Within DD-PBE0 on HSE06 geometries, V_O-Hf_Si in α-quartz SiO2 (charge +1, spin 1/2, about C1 symmetry, nucleus: O with 2 Si at 1.59 to 1.65 Å, 1.59 Å from the atom with the most spin) (remark: this charge is never the stable one) is found to have a ¹⁷O hyperfine coupling (Axx + Ayy + Azz)/3 of -59.8 MHz, a uniaxial hyperfine constant b of the oxygen-17 nucleus (A∥ = a + 2b) of -12.5 MHz, an e²qQ/h for ¹⁷O of -5.27 MHz and a Voronoi spin population of the atom of 0.077 electrons.

Mn_Hf in monoclinic HfO2 in P21/c (charge -2, spin 5/2, about C1 symmetry, nucleus: O with 3 Hf at 2.10 to 2.19 Å and 1 Mn at 2.22 Å, 2.22 Å from the atom with the most spin, mean of 2 alike) was studied in HSE06, where its ¹⁷O hyperfine coupling (Axx + Ayy + Azz)/3 equals -6.11 MHz, its uniaxial hyperfine constant b of the oxygen-17 nucleus (A∥ = a + 2b) equals -0.97 MHz, its e²qQ/h for ¹⁷O equals -0.63 MHz, its EFG asymmetry parameter η equals 0.75, its Voronoi spin population of the atom equals 0.036 electrons and its site-projected net spin of s character (PAW sphere) equals 0.003 electrons.

Within HSE06, V_Al in corundum (Al2O3) (charge +3, spin 2, about C1 symmetry, nucleus: O with 4 Al at 1.86 to 1.97 Å, 2.33 Å from the atom with the most spin) (remark: a lower, rearranged state exists; the state is in doubt; the ground state is unsure) is found to have a ¹⁷O hyperfine coupling (Axx + Ayy + Azz)/3 of -5.57 MHz, a uniaxial hyperfine constant b of the oxygen-17 nucleus (A∥ = a + 2b) of -4.68 MHz, an e²qQ/h for ¹⁷O of 2.87 MHz, an EFG asymmetry parameter η of 0.58, a Voronoi spin population of the atom of 0.105 electrons and a site-projected net spin of s character (PAW sphere) of 0.004 electrons.